Computed values

[LAK on r2SCAN geometries] underdense amorphous InGaZnO₄ of density 5.24 g/cm³, O atom (bonded to 3 In and 1 Zn; 2.74 Å from the defect) at an O vacancy holding one H (charge -1; as H on metal; the missing O was bonded to 2 In and 2 Zn; nearest metals In at 1.7 Å, Zn at 1.8 Å, In at 2.1 Å, Zn at 2.3 Å and Ga at 3.4 Å) (remark: such values missed their lab check; a learned potential made the glass; it may ionize in a larger cell; metals trap two of the electrons, and in HSE06 such forms are almost never as stable as charge +1): C_Q(¹⁷O) = 1.87 MHz